Simulation summary

hydroxylated monoclinic ZrO2(-111), with 4.5 bridging OH per nm², surface Zr atom (bonded to 6 O, and to Cl of the adsorbate; 1.5 Å below the adsorbate-free surface's top heavy atom) beside intact adsorbed SiH2Cl2, coverage 0.75 per nm²
functional: PBEsol ΔSCF on r²SCAN+rVV10 geometries
remark: its lab check passed, but had no case like this; at best metastable, as a reacted form is lower; a bond of the surface opens; less sure for a transition metal in a compound
core-level Zr 3d5/2 binding-energy shift (relative to the substrate's own line): 0.12 eV